Simulation summary

Crystal; Space group; System; Functional; Remark; Total magnetic moment per cell [μB]; Maximum spin magnetic moment on a single atom [μB]
In4Al3PAs6; R3m; Hg substituting for In (site 1 of 4), 1 in 12; PBEsol; doubtful: it relaxed to a cell whose proportions differ from the given one's by over 8%; 0.151; 0.020